Calculated properties

Crystal  Symmetry  Method  Remark  Formation energy [eV per atom]
ordered Pb₃Sn₂S₃Te₀.₅Se₁.₅  #8  GGA-PBEsol  -  -0.5
Ga₃Al₂N₂SbP₂  #8  PET-OMat-S (machine-learned potential)  -  -0.3
W₄AlSe₈  #216  HSE06  doubtful: it includes the strain energy of another functional's geometry  -0.5
Ti5Ni6Al  Immm  GGA-PBEsol  -  -0.4
LiUFe4P4  Cmmm  SevenNet-0 (machine-learned potential)  -  -0.8
Rb2PtH6  Fm-3m  PET-MAD-S 1.6 (machine-learned potential)  -  -0.4
Ni₂Cu₃Al₅  #8  LDA  doubtful: it includes the strain energy of another functional's geometry  -0.4
HfTiNiSi₃  #38  HSE06  doubtful: it includes the strain energy of another functional's geometry  -0.5
PtAu₃B₄  #21  r²SCAN  -  0.3
H₈N₂ClF  #216  SevenNet-l3i5 (machine-learned potential)  -  -0.7
W2Mo3S9Se  Cm  HSE06+D3(BJ)  doubtful: it includes the strain energy of another functional's geometry  -1.0
Hf₃Ru₂Ni  #123  SevenNet-0 (machine-learned potential)  -  -0.7
ordered Cd₀.₅Hg₀.₂₅Zn₀.₂₅S  #6  GGA-PBEsol  -  -0.6
Ti2MnTe6  C2/m  LDA  doubtful: it includes the strain energy of another functional's geometry  -0.5
Rb2CaZn2Se3S  Cm  HSE06  -  -1.3
Lu₂Cu₂In  #127  AM05  doubtful: it includes the strain energy of another functional's geometry  -0.4